Relaxed structures from a DFT study of Sc on Si's site next to vanadium (V, which isn't a vacancy) on Si's site in SiC (P63mc); 4H polytype, on the quasi-cubic site of Si and the quasi-cubic site of Si

They can include metastable forms, forms that only their symmetry keeps from distorting, and reference structures, such as a clean host or a free molecule. Many lattices were held, and may come from another functional. Learned potentials proposed many of the starting structures, and made any amorphous part.

A supercell with the defect (80 C, 1 Sc, 78 Si and 1 V atoms, charge +1, net moment 1 μB), relaxed in HSE06:
160
Lattice="-6.1558 10.6622 0 7.6948 -2.6655 -10.0772 -12.3116 -5.3311 0" pbc="T T T"
Si -4.611 -7.993 -10.074
Si -6.159 -5.305 -10.072
Si -3.099 -5.328 -10.075
Si 4.632 -2.584 -10.053
Si -9.215 -0.012 -10.072
Si -6.178 -0.026 -10.066
Si -3.055 -0.018 -10.072
Si 0.01 -0.006 -10.074
Si -1.505 2.604 -10.059
Si -7.716 2.655 -10.074
Si 1.547 2.658 -10.076
Si 4.611 2.658 -10.075
Si 0.08 5.31 -10.05
C -6.158 -5.326 -8.183
C -3.082 -5.33 -8.186
C -7.695 -2.667 -8.184
C -4.617 -2.664 -8.187
C -1.539 -2.666 -8.186
C 1.539 -2.662 -8.188
C 4.618 -2.659 -8.181
C -9.231 -0.001 -8.186
C -6.159 -0.007 -8.183
C -3.074 -0.003 -8.186
C 0.004 0.002 -8.185
C 3.076 0 -8.19
C -10.774 2.666 -8.189
C -7.699 2.666 -8.191
C -4.611 2.663 -8.172
C -1.529 2.665 -8.183
C 1.541 2.666 -8.188
C -6.16 5.334 -8.192
C 0.006 5.33 -8.179
C -3.068 5.337 -8.077
Si -4.619 -6.219 -7.559
Si -3.08 -3.553 -7.558
Si 0.002 -3.552 -7.561
Si -6.154 -3.549 -7.554
Si -7.699 -0.894 -7.552
Si -4.615 -0.894 -7.555
Si -1.532 -0.891 -7.559
Si 1.538 -0.89 -7.556
Si 4.612 -0.881 -7.554
Si -9.238 1.775 -7.556
Si -6.172 1.767 -7.559
Si -3.058 1.77 -7.559
Si 3.076 1.774 -7.558
Si -7.697 4.445 -7.561
Si 0.001 7.111 -7.554
Si 0.008 1.774 -7.549
Si -1.544 4.447 -7.537
Si 1.545 4.438 -7.547
Si -4.608 4.47 -7.549
Si -3.082 7.105 -7.542
C -7.702 -6.219 -5.666
C -9.239 -3.556 -5.666
C -3.08 -3.553 -5.657
C -6.154 -3.55 -5.652
C -10.77 -0.889 -5.657
C -7.697 -0.888 -5.663
C -4.616 -0.891 -5.656
C -1.538 -0.889 -5.666
C 1.536 -0.889 -5.661
C -12.314 1.777 -5.661
C -9.235 1.776 -5.663
C -6.157 1.778 -5.672
C -3.076 1.784 -5.668
C 0.001 1.776 -5.659
C -10.776 4.441 -5.666
C -7.694 4.44 -5.669
C -4.628 4.439 -5.654
C -6.15 7.104 -5.668
C -1.526 4.438 -5.645
C -3.078 7.121 -5.648
Si -6.163 -5.335 -5.06
Si -1.528 -2.669 -5.06
Si -3.074 0.01 -5.059
Si -9.23 5.326 -5.055
Si -7.703 -2.664 -5.05
Si -4.614 -2.665 -5.027
Si -12.308 0 -5.032
Si -9.233 0.001 -5.036
Si -6.158 0.005 -5.048
Si 0.001 0.001 -5.041
Si 3.072 0 -5.045
Si -10.773 2.665 -5.043
Si -7.695 2.666 -5.045
Si -4.619 2.669 -5.043
Si -1.533 2.669 -5.036
Si 1.538 2.666 -5.038
Si -6.157 5.33 -5.039
Si -3.077 5.333 -5.048
Si -4.614 7.999 -5.038
Si -1.541 7.998 -5.039
C -9.24 -5.334 -3.152
C -7.708 -2.665 -3.169
C -6.156 0.013 -3.168
C -3.074 0.023 -3.174
C -7.69 2.665 -3.158
C -4.616 2.665 -3.153
C -12.33 5.321 -3.172
C -9.223 5.32 -3.166
C -3.079 5.33 -3.152
C -7.672 7.987 -3.172
C -10.778 -2.666 -3.149
C -4.615 -2.667 -3.082
C -12.309 0.003 -3.144
C -9.233 0.001 -3.147
C -0.001 0 -3.149
C -13.851 2.662 -3.149
C -10.768 2.665 -3.15
C -1.539 2.669 -3.149
C -6.156 5.331 -3.149
C -4.613 7.995 -3.149
Si -7.708 -4.434 -2.553
Si -3.023 -1.747 -2.592
Si -10.776 6.163 -2.567
Si -10.775 -4.44 -2.522
Si -12.313 -1.773 -2.52
Si -9.244 -1.775 -2.519
Si -6.204 -1.746 -2.527
Si -13.852 0.884 -2.521
Si -10.771 0.887 -2.518
Si -7.695 0.894 -2.519
Si -4.619 0.893 -2.529
Si -1.531 0.9 -2.528
Si -12.312 3.539 -2.541
Si -9.224 3.545 -2.524
Si -15.387 3.552 -2.523
Si -6.154 3.553 -2.524
Si -3.079 3.556 -2.523
Si -7.691 6.216 -2.53
Si -4.614 6.217 -2.523
Si -6.142 8.886 -2.528
C -6.326 -1.676 -0.688
C -2.766 -1.596 -0.734
C -10.77 5.951 -0.709
C -13.896 6.254 -0.657
C -10.776 -4.44 -0.625
C -12.32 -1.771 -0.624
C -9.277 -1.773 -0.624
C -13.858 0.878 -0.623
C -10.773 0.882 -0.623
C -7.707 0.912 -0.623
C -4.621 0.889 -0.628
C -1.515 0.918 -0.629
C -12.317 3.476 -0.639
C -9.212 3.524 -0.626
C -15.384 3.551 -0.625
C -6.154 3.555 -0.626
C -3.084 3.554 -0.624
C -7.698 6.218 -0.626
C -4.616 6.217 -0.623
C -6.116 8.892 -0.629
Sc -10.724 8.007 -0.145
Si -7.732 -2.628 -0.001
Si -12.315 0.001 0.001
Si -9.236 0.001 0
Si -6.185 0.02 -0.001
Si -4.621 2.67 -0.001
V -12.338 5.3 -0.028
